First-principles data

r2SCAN+rVV10 gives CuMn$_{5}$Te$_{8}$ (F-43m) a G of 14.1 GPa, a modulus of elasticity of 39.0 GPa, a Poisson coefficient of 0.38, a crystal density of 6.06 g/cm³, a hydrostatic bulk modulus of 54.5 GPa and a universal anisotropy index A^U of 0.55.
r2SCAN gives ordered Ba$_{0.5}$Sr$_{1.5}$Si (Pmc2$_{1}$) a G of 17.5 GPa, a modulus of elasticity of 44.0 GPa, a Poisson coefficient of 0.25, a crystal density of 3.63 g/cm³, a hydrostatic bulk modulus of 29.6 GPa and a universal anisotropy index A^U of 0.18.
r2SCAN predicts that IrCu$_{2}$Zn (P4/mmm) has a G of 71.3 GPa, a modulus of elasticity of 191 GPa, a Poisson coefficient of 0.34, a crystal density of 12.7 g/cm³, a hydrostatic bulk modulus of 198 GPa and a universal anisotropy index A^U of 2.0.
r2SCAN gives Mg$_{4}$In (I4/m) a G of 21.4 GPa, a modulus of elasticity of 55.0 GPa, a Poisson coefficient of 0.29, a crystal density of 3.14 g/cm³, a hydrostatic bulk modulus of 43.0 GPa and a universal anisotropy index A^U of 0.13.
r2SCAN predicts that NbNi$_{4}$Ru (F-43m) has a G of 124 GPa, a modulus of elasticity of 318 GPa, a Poisson coefficient of 0.28, a crystal density of 9.87 g/cm³, a hydrostatic bulk modulus of 244 GPa and a universal anisotropy index A^U of 0.00.
r2SCAN predicts that Ta$_{4}$Nb$_{5}$Au (P4/mmm) has a G of 46.0 GPa, a modulus of elasticity of 128 GPa, a Poisson coefficient of 0.39, a crystal density of 12.8 g/cm³, a hydrostatic bulk modulus of 189 GPa and a universal anisotropy index A^U of 0.16.
r2SCAN predicts that La$_{3}$IrPt$_{2}$Ga$_{3}$ (P-62m) has a G of 34.8 GPa, a modulus of elasticity of 93.2 GPa, a Poisson coefficient of 0.34, a crystal density of 10.4 g/cm³, a hydrostatic bulk modulus of 93.5 GPa and a universal anisotropy index A^U of 0.33.
r2SCAN predicts that Y$_{2}$Ir$_{3}$ZnGa$_{4}$ (P-4m2) has a G of 30.0 GPa, a modulus of elasticity of 83.7 GPa, a Poisson coefficient of 0.40, a crystal density of 10.2 g/cm³, a hydrostatic bulk modulus of 134 GPa and a universal anisotropy index A^U of 1.3.
r2SCAN gives LiYb$_{2}$Cl$_{5}$ (C2/c) a G of 17.6 GPa, a modulus of elasticity of 46.1 GPa, a Poisson coefficient of 0.31, a crystal density of 5.05 g/cm³, a hydrostatic bulk modulus of 39.5 GPa and a universal anisotropy index A^U of 0.40.
r2SCAN+rVV10 predicts that CsEuBi (P4/nmm) has a G of 6.8 GPa, a modulus of elasticity of 17.9 GPa, a Poisson coefficient of 0.32, a crystal density of 5.80 g/cm³, a hydrostatic bulk modulus of 16.3 GPa and a universal anisotropy index A^U of 1.3.
r2SCAN gives LaPdSn2 (P21/m) a G of 28.8 GPa, a modulus of elasticity of 77.1 GPa, a Poisson coefficient of 0.34, a crystal density of 7.90 g/cm³, a hydrostatic bulk modulus of 77.6 GPa and a universal anisotropy index A^U of 0.74.
r2SCAN gives Mo$_{4}$GaGeC$_{2}$ (P-6m2) a G of 98.0 GPa, a modulus of elasticity of 255 GPa, a Poisson coefficient of 0.30, a crystal density of 8.60 g/cm³, a hydrostatic bulk modulus of 214 GPa and a universal anisotropy index A^U of 0.35.